Calculated properties

According to SevenNet-l3i5 (machine-learned potential), Mg₂YSbO₆ (space group R3, rhombohedral) has a formation enthalpy of -2.50 eV/atom. According to PET-OMat-S (machine-learned potential), ordered In₀.₄Ga₀.₆Sb (space group Cm, monoclinic) (remark: without LO-TO splitting) has a highest Γ-point phonon frequency of 200 cm⁻¹. According to PET-OMat-S (machine-learned potential), Al₃B₃N₃SbP₂ (space group P31m, trigonal) ((0001) biaxial strain, ε = -0.75%) has a total energy per atom referenced to zero strain of 1.664 meV per atom and a ⟨σ_∥⟩ (tension positive) of -2.796 GPa. At the SevenNet-l3i5 (machine-learned potential) level, Ba2IrAu (space group R3m) (-1.2% biaxial strain in the (0001) plane) shows a volume of 37.6 Å³ per atom. According to M08-SO, ilmenite-type CaSnO₃ (applied [11̄00]–[112̄0] shear of +0.75%) has a calculated lowest direct band-gap energy E_dir of 7.669 eV and a median optical transition energy of 13.71 eV. According to DFT (r2SCAN), SrCo₃V₄O₁₂ (strontium cobalt vanadium oxide) (space group Im3̄, cubic) has a formation enthalpy of -2.28 eV/atom. At the DFT (r2SCAN) level, the Mn-Fe-Pd compound Mn₂FePd₆ (space group Fmmm, orthorhombic) (remark: not the ground state) shows a DOS within ~0.2 eV of E_F of 0.479 states/eV per atom, a spin polarization near the Fermi level of -47.79 % and a max. atomic spin moment m_s of 4.008 μ_B. According to hybrid DFT (HSE06), ordered Mg₀.₁Hg₀.₁Zn₀.₈Se₀.₆Te₀.₄ (space group C2, monoclinic) has a calculated lowest direct band-gap energy E_dir of 1.703 eV.